Crystal & Space group & Case & Theory & Result & lab value \\
\hline
PdSiS3 & C2/m & Fe substituting for Pd, 1 in 6 & LDA & M$_{tot}$ per cell 3.981 Bohr magnetons; largest local spin magnetic moment μ$_{spin}$ 3.132 Bohr magnetons & - \\
Cu2HgSnS4 & Pmn21 & (110) surface, 10.1 Å film & PBEsol & valence band maximum below the vacuum level 4.9 eV & - \\
YPt$_{2}$B$_{2}$C & I4/mmm, #139 & - & HSE06 & bulk modulus B 219 GPa & - \\
Ti$_{5}$Ni$_{7}$ & P-3m1, #164 & - & r²SCAN & a-axis length 4.783 Å; lattice parameter c 7.726 Å & - \\
LaYAgZn & F-43m, #216 & point defect $\mathrm{Au_{Ag}}$, 1/8 substitution & BEEF-vdW & DOS within ~0.4 eV of E$_{F}$ 1.067 states/eV per atom & - \\
(110) CoNiCu surface & P4mm, #99 & 5.2 Å thick film & PBEsol & surface energy σ 2.5 J/m² & - \\
(100) PbO$_{2}$ surface & Pnma, #62 & 4.1 Å thick film & HSE06 & calculated E$_{gap}$ 1.1 eV & bulk PbO2 (β, P42/mnm): optical gap = 1.7 eV \\
CaLaGaSi & Amm2, #38 & - & HSE06 & DOS within ~0.4 eV of E$_{F}$ 0.360 states/eV per atom & - \\